[CCSD(T) with measured sublimation enthalpies] reaction Ru(cod)(CO)3(g) + 4 N2H4(g) → Ru(s) + 8 HCN(g) + 3 CO(g) + 10 H2(g), cod: 1,5-cyclooctadiene: reaction enthalpy at 298 K = 7.33 eV
[ωB97M-V with measured sublimation enthalpies] reaction MoCl4(g) + 2 H2O(g) → Mo(s) + O2(g) + 4 HCl(g) (remark: this method missed its lab check): reaction enthalpy at 298 K = 4.37 eV
[CCSD(T) with measured sublimation enthalpies] reaction Rh(cod)Cp(g) + 13/4 chd(g) → Rh(s) + 65/12 C6H6(g) + 21/4 H2(g), chd: 1,3-cyclohexadiene, cod: 1,5-cyclooctadiene: reaction enthalpy at 298 K = -0.87 eV